Q: What does HSE06 on r2SCAN geometries give for a Zn atom (bonded to 4 O; 3.12 Å from the defect) at an O vacancy (charge 0; the missing O was bonded to 1 Ga and 3 Zn; nearest metals Ga at 1.6 Å, Zn at 1.8 Å, Zn at 1.8 Å, Zn at 3.1 Å and Ga at 3.4 Å) in amorphous InGaZnO4 quenched at 3 K/ps (remark: such values missed their lab check; a learned potential made the glass)?
A: The ⁶⁷Zn quadrupole coupling C_Q (eQV_zz/h) is -28.7 MHz.